Computed values

Compound & Case & Theory & Remark & E_bind (E_F at Si VBM, relative to interstitial H at 8.5 Å depth in Si, positive = bound) [eV] & Energy gained on trapping H from an interstitial site 8.5 Å deep in the Si with E_F at Si midgap [eV] & Binding energy E_b vs. H_i located 8.5 Å into the Si (E_F at the Si CBM, positive = bound) [eV] \\
\hline
In_Si–H complex near the Si(001)/Si3N4 interface & Si side of interface 1, d = 3.9 Å & hybrid DFT (HSE06) & one site in one model; not checked against measurements & 1.23 & 1.82 & 1.28 \\